Calculated properties

Calculations on a surface Ir atom (bonded to 9 Ir, and to F of the adsorbate; 1.2 Å below the adsorbate-free surface's top heavy atom) beside reacted CF2 (split into CF (on Ir and O) and F (on Ir)) on Ir(111), with a quarter layer of O in fcc hollows (2×2) (coverage 0.98 per nm²) with r2SCAN on r2SCAN+rVV10 geometries (remark: other products may be lower) yield an Ir Bader charge (ground state) of 0.31 e and a Bader charge on core-ionised Ir, counting the hole's positive charge of 0.13 e.